gas-phase ligand exchange WO2Cl2 + Al(N(CH3)2)3 → WO2(N(CH3)2)Cl + Al(N(CH3)2)2Cl; ωB97X-D3(BJ); r_W–N (new bond in product 1): 1.91 angstrom; Mayer bond order of the new W-N bond in the first product: 1.19; charge on W in the first product from Hirshfeld population analysis: 0.77 e; length of the new aluminum–chlorine bond in the second reaction product: 2.10 angstrom; MBO(Al–Cl) for the new bond in the second product: 1.13; q(Al) (Hirshfeld, second product): 0.57 e